formula	symmetry	system	functional	remark	result
α-AlF3(01-12) at its sixfold-coordinated site	-	reaction Al* + 3 F* + 3 CH3SH(g) → Al vacancy + Al(SCH3)3(g) + 3 HF(g) at a top Al atom (originally bonded to 6 F), lateral cell area of 1.92 nm²	ωB97M-V//r²SCAN+rVV10	r2SCAN+rVV10 missed its lab check on which materials etch	energy of the overall reaction per atom removed 7.82 eV
h-BN	P63/mmc, hexagonal	hydrogen at an interstitial site (H_i), total magnetization (μB): 0 for q = +1, 1 for q = 0	r2SCAN	one charge is never the lowest (negative U); the carrier changes its orbital on the way; from an extrapolated curve; such barriers missed their lab check, and real ones can be far lower	classical activation energy for electron capture at charge +1, from the CC diagram 0.02 eV
a-InZnO (In:Zn = 5:1)	-	O atom (bonded to 4 In; 3.52 Å from the defect) at interstitial H (charge -1; as H on metal; nearest metals Zn at 1.7 Å, In at 2.2 Å, In at 2.4 Å, Zn at 3.1 Å and In at 3.1 Å)	r2SCAN	not checked against measurements; a learned potential made the glass; usually not the lowest form at this charge; includes a lasting rearrangement of the glass; without the cell's charged background, about 0.2 eV higher per unit of positive charge; with the core hole its sign may differ	O 1s binding energy shift in the initial-state approximation, relative to the O mean in the pristine film 0.34 eV; initial-state ΔBE(O 1s) vs. the same atom without the defect -0.04 eV
reaction 3 Al(CH3CH(CH2)CH3)3(g) + Ni(CH2CHCH2)Cp(g) → NiAl(s) + Al(CH3CH(CH2)CH3)2Cp(g) + Al(CH3CH(CH2)CH3)2(CH2CHCH2)(g) + 5 CH3C(CH2)CH3(g) + 5/2 H2(g)	-	-	optB88-vdW//rev-vdW-DF2	this method missed its lab check, putting depositions too far uphill	reaction energy from total electronic energies 1.40 eV; Gibbs free energy change at 200 °C for gaseous reactants and products each at 1 bar -3.19 eV; Gibbs free energy change at 300 °C for gaseous reactants and products each at 1 bar -4.00 eV; Gibbs free energy change at 400 °C for gaseous reactants and products each at 1 bar -4.82 eV
peracetic acid (PAA) oxidation of the Si–Si bond of the Si model cluster Si(OH)3–SiH(SiH3)2 in aqueous solution	-	reactants plus 3 explicit H2O, etchant conc. 1 M, multistep oxidative route	PBE0-D3(BJ)/SMD//B3LYP-D4	this method missed its lab check; the change with temperature is unreliable	log₁₀(k_TST/s⁻¹) per bond (80 °C, [etchant] = 1 M) 1.2
In-Ga-Zn oxide (amorphous, 1:2:1 metal atomic ratio)	-	Zn atom (bonded to 4 O at 1.93 to 2.03 Å), defect-free, melt-quenched sample 7	r2SCAN	such values missed their lab check; a learned potential made the glass	⁶⁷Zn NMR quadrupolar coupling parameter C_Q 17.1 MHz; asymmetry η_Q of the quadrupole coupling tensor 0.80
α-Al2O3	R-3c, rhombohedral	vacancy–carbon complex (VO–CO), total magnetization (μB): 0 for q = 0, 1 for q = -1	HSE06 + one-dimensional multiphonon theory	a lower electronic state was found; such values missed their lab check badly, and real capture can be far faster	electron trapping cross-section at 300 K, direct multiphonon mechanism, trap charge 0 before capture 2.2e-18 cm²; electron trapping cross-section at 150 K, direct multiphonon mechanism, trap charge 0 before capture 1.1e-18 cm²; electron trapping cross-section at 450 K, direct multiphonon mechanism, trap charge 0 before capture 6.9e-18 cm²; electron capture coefficient C_n at 300 K by direct multiphonon capture, initial charge state 0 4.2e-11 cm³/s; thermal activation energy of σ_n near 300 K, electron capture at q = 0 0.06 eV
2H-AlN	-	zinc–oxygen complex (ZnAl–ON), charge +1, spin 1/2, about Cs symmetry, nucleus: N with 4 Al at 1.88 to 1.90 Å, 2.96 Å from the atom with the most spin	DD-PBE0 on HSE06 geometries	-	isotropic ¹⁴N hfcc 2.06 MHz; nitrogen-14 anisotropic hyperfine parameter (A∥ − a)/2 2.67 MHz; ¹⁴N nuclear quadrupole coupling constant 0.37 MHz; site spin magnetisation (Voronoi-cell integration) 0.047 electrons